Computed values

HSE06@PBE run on rhombohedral BaHgO₂ (R-3m), (11-20) facet, 4.2 Å thick layer finished: theoretical band gap = 4.17 eV
PET-OMat-S (machine-learned potential) run on monoclinic FePdSi₂ (P2₁), (001) facet, 14.0 Å thick layer finished: surface formation energy = 1.51 J m-2
HSE06@PBE run on HfZrSnS₆, two-dimensional structure finished: ionization energy = 7.23 eV
DFT-PBE run on orthorhombic ZrNb₂TaSi₈ (C222), Vac(Nb)⁰ center, 36-atom supercell finished: DOS near EF (about ±0.4 eV) = 0.303 states/eV per atom
HSE06@PBE run on rhombohedral BiSbSTe₂ (R3m), two-dimensional structure, 1-layer-thick film finished: theoretical band gap = 1.24 eV
DFT-PBE run on WMoN2 (P3m1), (11-20) surface, 5.8 Å film finished: ionization energy = 4.15 eV
PBE+D3(BJ) run on antifluorite Rb₂Se (Fm-3m), (111) facet, 4.6 Å thick layer finished: electron affinity (EA) = 1.27 eV
DFT (LDA) run on Al2AsSb (Cm), (010) surface, 7.9 Å film finished: WF = 4.53 eV
PBE+D3(BJ) run on hexagonal LiI, (10-10) facet, 11.9 Å thick layer finished: ionization energy = 6.53 eV; vs experimental value: LiI (Fm-3m): ionisation energy 7.3 eV (photoemission threshold)
DFT-PBEsol run on MgZn2O3 (P63mc), Fe substituting for Zn (site 1 of 2), 1 in 12 finished: a = 3.259 Å, lattice constant c = 15.52 Å, avg. dopant–NN distance (4 neighbors) = 1.963 Å, lattice volume change on a per-atom basis = 0.306 %
PBE+D3 run on wurtzite ZnO (P63mc), (10-10) surface, 5.6 Å film finished: electron affinity (EA) = 4.50 eV; vs experimental value: electron affinity 4.6 eV (single crystal, (10-10) face, sputtered and annealed, extrapolated to time zero after annealing, ARUPS)
DFT (LDA) run on anatase HfO₂ (I4₁/amd), (110) facet, 4.2 Å thick layer (remark: doubtful: it includes the strain energy of another functional's geometry) finished: surface formation energy = 2.12 J m-2
PBE+D3(BJ) run on monoclinic WMoSe₄ (Cc), two-dimensional structure, layer count 2 finished: average nearest-neighbor distance = 2.533 Å, geometric thickness (center to center of the outermost atoms) = 9.741 Å, mean interlayer spacing ⟨d⟩ = 6.380 Å
DFT-PBE run on monoclinic Nb₂W₃Mo₂ (C2/m), (001) facet, 14.0 Å thick layer (remark: doubtful: it includes the strain energy of another functional's geometry) finished: surface formation energy = 3.56 J m-2
r²SCAN+D3(BJ) run on monoclinic In₃Ga₃Se₅Te (Cm), two-dimensional structure, layer count 2 (remark: doubtful) finished: electron affinity (EA) = 3.90 eV
MACE-MPA-0 (machine-learned potential) run on cubic PdZnAl (F-43m) finished: ΔEf = -0.42 eV per atom
PBE0@PBE run on CdZnTe2 (Pmn21), (100) surface, 6.8 Å film finished: ionization energy = 6.33 eV
WC run on trigonal LiYHfZr (P3m1) finished: DOS near EF (about ±0.4 eV) = 1.096 states/eV per atom
PET-OMAD-S (machine-learned potential) run on orthorhombic Ti₂Zn₃Rh₃ (Fmmm) finished: Debye temperature from elastic constants = 344.4 K
DFT-PBE run on PbSnSSe (R3m), (11-20) surface, 6.4 Å film finished: ionization energy = 4.39 eV
HSE06@PBE run on monoclinic GaAlAsSb (Cm), (010) facet, 10.5 Å thick layer finished: theoretical band gap = 1.34 eV
DFT-PBE run on orthorhombic Ga₄AlN₅ (Imm2) finished: ρ = 5.408 g cm⁻³, average nearest-neighbor distance = 1.942 Å, a = 3.197 Å, b lattice parameter = 15.99 Å, lattice constant c = 4.517 Å, average distance from N to its 4 nearest neighbors = 1.957 Å
PW91 run on orthorhombic Nb₄Ag₃Al₆Si₃ (Pmm2) finished: DOS near EF (about ±0.4 eV) = 0.423 states/eV per atom
PET-MAD-S 1.6 (machine-learned potential) run on monoclinic Sc₂InGaN₄ (P2₁/m), (010) facet, 6.3 Å thick layer finished: surface formation energy = 2.08 J m-2